First-principles data

* Pb₄S₂SeTe in R3m, R3m-ordered, unlike-pair fraction 10%: HSE06 hybrid DFT (remark: doubtful: it includes the strain energy of another functional's geometry) energy relative to the R-3m order with 40% unlike pairs -0.840 meV/atom
* Cr2TaNbC4 in R-3m, R-3m order with 20% unlike pairs: PET-OMat-S (machine-learned potential) energy relative to the R-3m order with 40% unlike pairs -0.963 meV/atom
* SiSb₂Te₄ in R3̄m, R3̄m-ordered, unlike-pair fraction 20%: SCAN+rVV10 (remark: doubtful: it includes the strain energy of another functional's geometry) energy relative to the R-3m order with 40% unlike pairs 13.71 meV/atom
* SrBi₂S₄ in R3m, R3m-ordered, unlike-pair fraction 10%: r²SCAN+D3(BJ) energy relative to the R-3m order with 40% unlike pairs 122.6 meV/atom